DFT results

r2SCAN meta-GGA run on In2Al3PAs4 (space group I-4m2, no. 119) finished: average volume per atom = 24.4 Å³/atom
r2SCAN+SOC run on Sc2BiS4 (space group C2/m, no. 12) finished: average volume per atom = 24.5 Å³/atom